Calculated properties

crystal, space group, case, method, result
intermetallic Ca3Zn, "Cmcm, No. 63", "(001) facet, top layer Ca, then CaZn", r2SCAN, outward shift δz of outer Ca atoms with respect to mid-slab -0.18 Å
Sc3CS2, "Immm, No. 71", "(010) facet, top layer Sc3CS2, then Sc3CS2", r2SCAN, outward shift δz of outer C atoms with respect to mid-slab -0.20 Å; outward shift δz of outer S atoms with respect to mid-slab 0.17 Å
zinc tin oxide (Zn2SnO4), "Cmmm, No. 65", "(310) facet, top layer a half-occupied layer of O, then Zn, a half-occupied layer of O and Sn", r2SCAN, outward shift δz of outer O atoms with respect to mid-slab -0.01 Å
titanium niobium oxide (TiNb3O6), "R-3, No. 148", "(11-20) facet, top layer O, then O (out of NbO2), NbO (out of NbO2) and NbO", r2SCAN+U, outward shift δz of outer O atoms with respect to mid-slab -0.14 Å
intermetallic Sc5Ag4In, "P4/mmm, No. 123", "(110) facet, top layer Sc5Ag4In, then Sc5Ag4In", r2SCAN, outward shift δz of outer Ag atoms with respect to mid-slab -0.20 Å; outward shift δz of outer In atoms with respect to mid-slab 0.20 Å; outward shift δz of outer Sc atoms with respect to mid-slab 0.00 Å
Ba4Si3Br2, "P21/c, No. 14", "(100) facet, top layer Br, then Br and Ba", r2SCAN+rVV10, outward shift δz of outer Br atoms with respect to mid-slab -0.28 Å
IrAl4Ge, I41/amd, "(001) surface, ending in half a plane of IrGe over 4 Al", r2SCAN, outward shift δz of outer Ge atoms with respect to mid-slab 0.22 Å; outward shift δz of outer Ir atoms with respect to mid-slab -0.17 Å
calcium arsenide (Ca3As2), "P-3m1, No. 164", "(10-11) facet, top layer Ca, then As", r2SCAN+rVV10, outward shift δz of outer Ca atoms with respect to mid-slab -0.06 Å